DFT results

CoRuBi2O6 (P4/mmm, tetragonal); PBEsol; magnetic moment: 0.3 μB per atom
CrNi4GeO8 (F-43m, cubic); r²SCAN; magnetic moment: 0.4 μB per atom
VWSe2Te2 (P3m1); PBE+D3(BJ); magnetic moment: 0.1 μB per atom
cubic antiperovskite ZnCNi3, keeping the MgCNi3 lattice; PBE; magnetic moment: 0.0 μB per atom
AgCoMn2Sb2 (R3m, rhombohedral), ε_[11-20] = -3%, uniaxial; vdW-DF-C09; magnetic moment: 1.3 μB per atom
Sn3CuO4, isolated sheet; revPBE; magnetic moment: 0.0 μB per atom
Sn5HfCr4O15 (Cm); r²SCAN; magnetic moment: 0.4 μB per atom
Gd2SCl4 (C2/c); PBE+U; magnetic moment: 2.0 μB per atom
Al8Co3Ni5 (Pmmm, orthorhombic), keeping the Ru5Co3Al8 lattice; PBEsol; magnetic moment: 0.1 μB per atom
Fe2ReYSi2 (Cmmm, orthorhombic), keeping the YReRu2Si2 lattice; PBE (remark: doubtful); magnetic moment: 0.6 μB per atom
HCrSe2 (Cmcm, orthorhombic); PBEsol; magnetic moment: 0.8 μB per atom
Fe6LiGe3Si (R3m, rhombohedral), ε_[0001] = -3.6%, uniaxial; PW91; magnetic moment: 0.8 μB per atom